DFT results

With r²SCAN, we obtain for an O atom (bonded to 4 In; 3.14 Å from the defect) at interstitial H (charge +1; as a hydroxyl; nearest metals In at 2.6 Å, In at 2.7 Å, In at 2.8 Å, In at 2.9 Å and In at 2.9 Å) in amorphous In2O3 (remark: not checked against measurements; a learned potential made the glass; without the cell's charged background, about 0.2 eV higher per unit of positive charge; with the core hole its sign may differ) an initial-state chemical shift of the O 1s binding energy from its mean in the defect-free film of 0.35 eV and an initial-state contribution to the O 1s binding energy shift, referenced to the same atom with no defect present of 0.14 eV. Calculations on the gas-phase abstraction Pt(CH3)2(cod) + Br → Pt(cyclo[CH2CH2CHCHCH2CHCHCH])(CH3)2 + HBr (cod: 1,5-cyclooctadiene) with ωB97X-D3(BJ) yield a Δ_rS(298 K, 1 bar) of 39.5 J/(mol K) and a ZPE contribution to the enthalpy of reaction of -21.1 kJ/mol. Calculations on the etch step (*Si)SiCl3 + *Ge-Cl → *Si-*Ge + SiCl4(g), where the two that stay were already bonded before the step (SiCl4 leaving, with a neighbour's Cl; once the site has reacted with 2 HCl) on (2×1)-reconstructed Si0.5Ge0.5(100) surface with each dimer atom terminated by one chlorine atom (reactant geometry at the Si center: r(Si-Cl) = 2.04, 2.04, 2.04 Å, r(Si-Si) = 2.38 Å, the 2.38 Å bond dissociates, in-plane cell area 1.22 nm²) with RPBE//r2SCAN+rVV10 (remark: not checked against measurements; includes the strain of a crowded layer; may include the relief of strain in an etched pit; one random arrangement of the alloy) yield a reaction energy to the adsorbed final state, before desorption of -0.55 eV. With LDA, we obtain for polar orthorhombic (Pca21) HfO2 with Mg on 6.25% of the cation sites and Nb on 12.5% of the cation sites (stress-free, one quasi-random Hf26Nb4Mg2O64 cell) an average clamped static dielectric constant of 23.0, a static dielectric tensor component ε_11 at fixed strain, with 1 along the long axis a of 20.6, a clamped static relative permittivity along b of 25.3 and an ε_33^S (static, polar axis c) of 23.1. With r²SCAN, we obtain for an O atom (bonded to 1 In, 1 Ga and 1 Zn; 3.02 Å from the defect) at an O vacancy (charge 0; the missing O was bonded to 3 In and 1 Zn; nearest metals In at 1.9 Å, Zn at 1.9 Å, In at 2.1 Å, In at 3.2 Å and Zn at 3.5 Å) in a-InGaZnO (In:Ga:Zn = 3:2:1) (remark: not checked against measurements; a learned potential made the glass; it may ionize in a larger cell; with the core hole its sign may differ) an initial-state chemical shift of the O 1s binding energy from its mean in the defect-free film of -0.22 eV and an initial-state contribution to the O 1s binding energy shift, referenced to the same atom with no defect present of -0.02 eV. Calculations on the O atom (of those within 4 Å) whose 1s level changes most at an O vacancy (charge +2) in amorphous In-Ga-Zn oxide (In:Ga:Zn = 3:1:1) with r2SCAN with a full core hole (remark: such values missed their lab check; a learned potential made the glass; some sites aren't minima in HSE06; some sites include a lasting rearrangement of the glass) yield a site-to-site variation in the centroid shift of the oxygen K-edge absorption spectrum (1σ, 34 sites) of 0.15 eV, a ΔE_centroid(O K-edge), defect minus pristine at the same atom, mean of 5 sites bonded to 2 In, 1 Ga and 1 Zn of -0.17 eV, an O K-edge XAS centroid shift versus the same atom in the defect-free cell, averaged over 4 sites with 3 In neighbours of -0.16 eV, an O K-edge XAS centroid shift versus the same atom in the defect-free cell, averaged over 4 sites with 4 In neighbours of -0.16 eV and a ΔE_centroid(O K-edge), defect minus pristine at the same atom, mean of 5 sites bonded to 1 In, 1 Ga and 1 Zn of -0.06 eV. Calculations on interstitially incorporated Sr in amorphous HfO2 (charge state +2, averaged over cells) with r²SCAN (remark: a learned potential made the glass) yield a Bader charge of strontium (Sr) at the beginning of the diffusion hop of 1.60 e, a M_tot (initial state of migration) of 0.0 μB, a d_min(Sr–X), X = any atom, migration initial state of 2.39 angstrom and a strain energy of the glass in the initial state of migration of 1.93 eV. Calculations on (111) cleavage through a layer of substitutional Sb on Rh sites in Rh in Fm-3m (Sb areal density 4.0 nm⁻², i.e. 1 per 4 in-plane primitive cells, uncharged cell, interlayer spacing 2.19 Å at the cut) with r2SCAN+rVV10 on r2SCAN geometries (remark: not checked against measurements) yield a Griffith work of fracture after relaxation (both fracture surfaces together) of 4.31 J/m2.